DFT results

r2SCAN on HSE06 geometries run on monoclinic HfO2, barium incorporated on the hafnium sublattice paired with titanium incorporated on the hafnium sublattice, charge -3, spin 1/2, about C1 symmetry, nucleus: Ti with 6 O at 1.83 to 2.24 Å, part of the defect and with the most spin finished: Voronoi spin population of the atom = 0.884 electrons